Simulation summary

Q: What does r2SCAN give for Hf at the symmetric [1-100] tilt grain boundary with (11-21) boundary plane in hcp Ru (substituting for Ru on the boundary plane, one solute atom per 0.84 nm²) (remark: this method missed its lab check)?
A: The ΔE_seg (bulk Ru substitutional reference, negative = exothermic segregation) is -0.31 eV.